DFT results

HSE06@PBE predicts that ordered Sn₀.₇₅Si₀.₂₅O₂ (R-3, rhombohedral) (-3% biaxial strain in the (10-10) plane) has a calculated energy band gap of 3.0 eV.

PBEsol predicts that SnGe₄SiN₈ (Pm, monoclinic) (-1.6% uniaxial strain along [100]) has a calculated energy band gap of 1.9 eV.

LDA (VWN) predicts that ordered Sn₀.₅Ge₀.₅ (I-4m2, tetragonal) (+1% biaxial strain in the (110) plane, other dimensions held) has a calculated energy band gap of 0.0 eV.

PBE0@PBE gives hafnium germanate (Cmmm, orthorhombic) a calculated energy band gap of 4.0 eV.

PBE0@PBE gives ZnK₄AsP (R3m, rhombohedral) (+1.5% uniaxial strain along [11-20]) a calculated energy band gap of 2.1 eV.

GFN1-xTB (tight binding) predicts that Ti₃SeS₂ (P-6m2, hexagonal) has a calculated energy band gap of 0.0 eV.

GW (G₀W₀@PBE) predicts that yttrium orthoniobate (P2₁, monoclinic) (-2% biaxial strain in the (001) plane) has a calculated energy band gap of 4.1 eV. When unstrained YNbO4 (C2/c) is measured, the optical gap is 4.3 eV (luminescence excitation spectrum).

PBE gives ordered Zr₀.₅Ti₀.₅Si (Pmn2₁, orthorhombic) (+0.5% biaxial strain in the (001) plane) a calculated energy band gap of 0.0 eV.